Computed values

When a neutral S monovacancy in chalcopyrite silver indium sulfide (I-42d) (32-site supercell, all Δμ = 0 relative to the elemental phases) is calculated with DFT-PBEsol, the formation energy is 1.9 eV.